compound; symmetry; system; functional; remark; result
(Mg, Ta)-codoped w-AlN with Mg on 8.33% and Ta on 4.17% of cation sites; -; cell and ions relaxed to zero stress, single Al42Mg4Ta2N48 SQS cell; r2SCAN+rVV10; not checked against measurements; "a-axis lattice constant 3.141 Å; lattice parameter c 4.999 Å"
AlMe2Cl adsorbed on bare 4H-SiC(11-20); -; adsorbed without dissociation, 0.93/nm²; r2SCAN+rVV10; "this method missed its lab check; counts from the monomer, though the vapour can be largely dimers"; adsorption energy (negative if bound) -3.45 eV
zinc(0001); -; -; RPBE; -; E_vac − E_F 3.7 eV
(101)-oriented α-cristobalite SiO2 with a single-silanol surface concentration of 4.9 × 10¹⁴ cm⁻²; -; "O atom (in Cl4HMoO; bonded to H and Mo; donating an H bond to O) of the adsorbed product of the step O-H* + MoOCl4 → O-MoCl4(OH)*, surface coverage 0.61 nm⁻²"; PBEsol ΔSCF on r2SCAN+rVV10 geometries; "not checked against measurements; the product may have lower forms"; O 1s core-level shift (CLS) from the line of O bound to Mo in gas-phase MoOCl4 -1.43 eV
isolated neutral O–Rb atom pair; -; collision: head-on, energy: CM frame, electronic state: lowest found; scalar-relativistic Hartree-Fock; not checked against measurements; "turning-point distance for a collision energy of 1000 eV 0.4248 Å; turning-point distance for a collision energy of 3000 eV 0.275 Å"
IM2 (aqueous Ge–Si cleavage by OH⁻, Ge(GeH3)2(OH)-SiH3 cluster model of SiGe); -; "3 further explicit waters, etchant at 1 mol/L, associative path; at this point: with the bond broken and a new group on the center"; B3LYP-D4/C-PCM; -; germanium–silicon separation along the bond to the leaving group 4.232 Å
free-standing HfO2 slab (parent phase: tetragonal P42/nmc, orientation: (100), cation layers: 8); -; Miller indices referred to a 3.6 × 3.6 × 5.2 Å cell, 5 H2O adsorbed per 37 Å² surface cell on each side; one-shot HSE06 on r2SCAN+rVV10 orbitals and geometries; "the same calculation in r2SCAN+rVV10 missed its lab check; it may have no barrier to the lower form; rough, as the bare film leaves this phase; only metastable"; ΔE per adsorbed H2O with respect to the clean film (negative when adsorption is favored) -0.832 eV
loss of neutral Ca(O2CH) on electron ionization of gaseous Ca(O2CH)2 to leave a rearranged O2CH⁺ cation and 2 free electrons; -; -; CCSD(T)//ωB97X-D3(BJ); not checked against measurements; thermodynamic threshold energy at 0 K 13.39 eV
interstitial O solute at the symmetric Σ5 (310) grain boundary with tilt axis [001] in CsCl-structure NiAl; -; solute concentration per unit boundary area: 3.86 nm⁻²; PBEsol + Landauer transport; "the same calculation in r2SCAN missed its lab check on pure metals' clean boundaries; the solute changed the boundary's structure"; "additional specific resistance due to the solute 0.406 fΩ m²; specific resistance 0.962 fΩ m²; R̄ 49.2 %; ballistic Landauer conductance per unit area 0.5111 ×10¹⁵ S/m²"
SiClBr2⁺ + I + 2e⁻ channel in electron ionization of gaseous SiClBr2I; -; -; r2SCAN-D4//ωB97X-D3(BJ); not checked against measurements; thermodynamic threshold energy at 0 K 10.66 eV
reaction Mo(NH2)Cp2* → Mo(NH2)(Cp)* + (Cp)* on Mo/N-terminated β-Mo2N(001); -; -; r2SCAN+rVV10//rev-vdW-DF2; this method puts whole depositions too far uphill; ΔE_rxn (species adsorbed separately) -0.70 eV
copper dialuminide; I4/mcm; vacancy-mediated migration of rhodium, occupying the Al lattice site, associated with a missing Al atom; r²SCAN; this method missed its lab check; activation energy of diffusion at a fixed vacancy concentration 0.88 eV